Computed values

r2SCAN+rVV10 run on centrosymmetric orthorhombic (Pbcn) Hf0.5Zr0.5O2 with Ga dopants on 3.12% and Ta dopants on 3.12% of the metal sites, fully relaxed Hf15Zr15GaTaO64 supercell, one special quasi-random structure (remark: not checked against measurements) finished: calculated energy band gap (counting any defect levels) = 4.70 eV
HSE06 on r2SCAN+rVV10 geometries run on polar orthorhombic (Pca21) Hf0.5Zr0.5O2 with Al on 6.25% of the cation sites and compensating vacancies on 1.56% of the O sites, (111) film at -1% biaxial strain, one quasi-random Hf15Zr15Al2O63 cell, uniform polarization reversal with oxygen crossing the cation planes, through Pbcm finished: calculated energy band gap (at the transition state) = 4.89 eV
LDA run on R-stacked bilayer of trigonal prismatic MoS2 with the top-layer anions directly above the bottom-layer metal atoms, biaxially strained by -2%, stacking written from the bottom layer up, anion sites capitalized (remark: not checked against measurements) finished: calculated energy band gap = 1.31 eV
HSE06 on r2SCAN+rVV10 geometries run on cubic zinc-blende AlN with 4.17% of the cations substituted by Mg and 4.17% by Si, fully relaxed Al44Mg2Si2N48 supercell, one special quasi-random structure (remark: this method missed its lab check) finished: calculated energy band gap (counting any defect levels) = 3.57 eV
HSE06 on r2SCAN+rVV10 geometries run on tetragonal (P42/nmc) HfO2 doped with Al on 6.25% of the cation sites, with compensating vacancies on 1.56% and uncompensated vacancies on 1.56% of the O sites, fully relaxed Hf30Al2O62 supercell, one special quasi-random structure (remark: not checked against measurements; the tetragonal cell is distorted, and is tetragonal only on average) finished: calculated energy band gap (counting any defect levels) = 2.55 eV
HSE06 on r2SCAN+rVV10 geometries run on wurtzite-type AlN doped with beryllium on 2.08% of the cation sites and oxygen on 2.08% of the anion sites, no applied stress, one quasirandom Al47BeN47O supercell, single-domain homogeneous reversal by way of the h-BN-type structure finished: calculated energy band gap (at the transition state) = 4.67 eV
HSE06 on r2SCAN+rVV10 geometries run on w-AlN:Lu with Lu at 33.3% of cation sites, (0001) epitaxial film, -3% biaxial strain, alloy modeled by one Al32Lu16N48 SQS (remark: this method missed its lab check) finished: calculated energy band gap (counting any defect levels) = 4.44 eV
r²SCAN run on GaN (wurtzite), Zn content 25% and Zr content 25% of cation sites, fully relaxed Ga24Zn12Zr12N48 supercell, one special quasi-random structure (remark: the same calculation in HSE06 missed its lab check) finished: calculated energy band gap (counting any defect levels) = 1.81 eV
HSE06 on r2SCAN+rVV10 geometries run on Si-doped layered hexagonal AlN with charge-compensating cation vacancies (Si on 18.8%, vacancies on 6.25% of cation sites), layers held flat, fully relaxed Al36Si9N48 supercell, one special quasi-random structure (remark: this method missed its lab check) finished: calculated energy band gap (counting any defect levels) = 4.27 eV
HSE06 on r2SCAN+rVV10 geometries run on w-Al0.75Sc0.25N:In with In at 4.17% of cation sites, fully relaxed, one Al34Sc12In2N48 SQS, lowest unconstrained polarization switching pathway found for 48 f.u. finished: calculated energy band gap (at the transition state) = 4.04 eV
HSE06 on r2SCAN+rVV10 geometries run on anatase-phase TiO2 in which 1 Be and 2 Sb replace Ti atoms in a cell of 8 formula units, most stable configuration found, fully relaxed cell, P1 symmetry (remark: not checked against measurements) finished: calculated energy band gap = 3.84 eV
DD-PBE0 on r2SCAN+rVV10 geometries run on perovskite CaTiO3 supercell of 8 formula units with 1 Ti replaced by Ca and 1 O removed, most stable configuration found, fully relaxed cell, P1 symmetry (remark: not checked against measurements) finished: calculated energy band gap = 3.99 eV